DFT results

| Formula | Space group | Method | Result |
|---|---|---|---|
| ordered CdS0.5Se0.5 | P-6m2, no. 187 | r2SCAN meta-GGA | lowest optical phonon at the zone centre (negative if imaginary) 57.09 cm⁻¹ |
| TaSbO5 | Pm | DFT (PBE) | volume 14.1 Å³/atom |